First-principles data

DFT (r2SCAN) gives the S_{O}–Hf_{Ga} center in monoclinic gallia (remark: Hf_Ga–S_O(+5) may not be converged; the host may rearrange around Hf_Ga–S_O(+5); S_O(+4) may not be converged; the host may rearrange around S_O(+4)) a pairing energy (positive = bound) for Hf_{Ga}[+] + S_{O}[4+] → (Hf_{Ga}-S_{O})[5+] of -1.53 eV. DFT (r2SCAN) predicts that the (110) surface of GaCrTaO6 in P42nm (ending in 3 O over Ga2Cr2Ta2O6, from the bulk band edges) has an electron affinity (EA) of 6.4 eV. DFT (r2SCAN) predicts that a randomly mixed alloy of Bi0.5Lu0.5VO4 in I41/a has an atomic volume of 12 Å³ per atom. r2SCAN+rVV10 predicts that a (001)-oriented CuCd2GaSe4 surface in I-42m (top layer a half-occupied layer of Cd, then 2 Se, from the bulk band edges) has an ionization energy of 4.9 eV. hybrid DFT (HSE06) gives the F_{i}–S_{O} center in quartz (silicon dioxide) in P3221 an ε(+/0) − Ev of 2.30 eV, an Ec − ε(+/0) of 5.48 eV, an ε(0/-) − Ev of 3.71 eV and an Ec − ε(0/-) of 4.08 eV. r2SCAN+rVV10 on a learned potential's paths predicts that Na migration by the interstitial mechanism in NaGaCl4 in P212121 (charge: 1, path: the easiest that leads in all three directions) has a 3D migration barrier of 0.55 eV. DFT (r2SCAN) predicts that a (10-10)-oriented TbIrIn surface in P-62m (top layer Tb, then Ir) has a γ_surf of 1.4 J m⁻². DFT (r2SCAN) gives a (110)-oriented LaMgB3O7 surface in Cmme (top layer a half-occupied layer of BO, then O, from the bulk band edges) an electron affinity (EA) of 3.2 eV.